DFT-PBEsol gives Zr3Ni4Sb4 (I-42m, No. 121) a cell volume per atom of 19.7 Å³/atom. DFT-r2SCAN gives FeCo8 (I4/mmm, No. 139) a cell volume per atom of 11.1 Å³/atom.